First-principles data

Formula  Symmetry  Theory  Remark  Result
CsNaLa2O4  #187  PET-OMat-S+D3(BJ) (machine-learned potential)  doubtful: the cell is unstable against strain in DFT  single-crystal elastic constant C11 142.8 GPa; single-crystal elastic constant C12 68.75 GPa; single-crystal elastic constant C13 27.88 GPa; single-crystal elastic constant C33 105.7 GPa; single-crystal elastic constant C44 -3.72 GPa
Cd2ZrN2  P-3m1  DFT-PBEsol  doubtful: the cell is unstable against strain in DFT  single-crystal elastic constant C11 278.4 GPa; single-crystal elastic constant C12 88.78 GPa; single-crystal elastic constant C13 70.23 GPa; single-crystal elastic constant C33 226.1 GPa; single-crystal elastic constant C44 -24.67 GPa
MoTiAl2  P4/mmm  hybrid DFT (HSE06)  doubtful: the cell is unstable against strain in DFT  single-crystal elastic constant C11 150.6 GPa; single-crystal elastic constant C12 223.3 GPa; single-crystal elastic constant C13 97.87 GPa; single-crystal elastic constant C33 271.0 GPa; single-crystal elastic constant C44 117.2 GPa
YZnGa3  #107  PET-OMAD-S (machine-learned potential)  -  single-crystal elastic constant C11 82.16 GPa; single-crystal elastic constant C12 86.38 GPa; single-crystal elastic constant C13 52.51 GPa; single-crystal elastic constant C33 129.9 GPa; single-crystal elastic constant C44 -9.35 GPa
Pb4SSe2Te  R3m  GFN1-xTB (tight binding)  -  single-crystal elastic constant C11 146.2 GPa; single-crystal elastic constant C12 53.24 GPa; single-crystal elastic constant C13 72.37 GPa; single-crystal elastic constant C33 83.86 GPa; single-crystal elastic constant C44 7.34 GPa
KBrI2  #194  DFT-PBEsol  -  single-crystal elastic constant C11 6.43 GPa; single-crystal elastic constant C12 6.26 GPa; single-crystal elastic constant C13 7.21 GPa; single-crystal elastic constant C33 20.38 GPa; single-crystal elastic constant C44 0.46 GPa
NiSnP  #216  DFT-PBEsol  doubtful: the cell is unstable against strain in DFT  single-crystal elastic constant C11 161.1 GPa; single-crystal elastic constant C12 93.60 GPa; single-crystal elastic constant C44 -18.88 GPa
CsNaCl2  P4/nmm  DFT-PBEsol  doubtful: the cell is unstable against strain in DFT  single-crystal elastic constant C11 1.27 GPa; single-crystal elastic constant C12 42.07 GPa; single-crystal elastic constant C13 6.06 GPa; single-crystal elastic constant C33 28.82 GPa; single-crystal elastic constant C44 3.71 GPa
NaBrCl2  #166  PET-MAD-S 1.6 (machine-learned potential)  doubtful: it relaxed to a cell whose proportions differ from the given one's by over 8%  single-crystal elastic constant C11 -0.92 GPa; single-crystal elastic constant C12 30.66 GPa; single-crystal elastic constant C13 17.11 GPa; single-crystal elastic constant C33 31.82 GPa; single-crystal elastic constant C44 3.50 GPa
ZrWTi2  #225  MACE-MPA-0 (machine-learned potential)  -  single-crystal elastic constant C11 128.8 GPa; single-crystal elastic constant C12 112.7 GPa; single-crystal elastic constant C44 -1.82 GPa
Lu3O4Br  P4/mmm  MACE-MPA-0 (machine-learned potential)  doubtful: the cell is unstable against strain in DFT  single-crystal elastic constant C11 206.1 GPa; single-crystal elastic constant C12 68.80 GPa; single-crystal elastic constant C13 29.71 GPa; single-crystal elastic constant C33 158.8 GPa; single-crystal elastic constant C44 -28.93 GPa
ZnMgPtSb  F-43m  DFT-PBEsol  doubtful: the cell is unstable against strain in DFT  single-crystal elastic constant C11 77.48 GPa; single-crystal elastic constant C12 111.2 GPa; single-crystal elastic constant C44 -14.87 GPa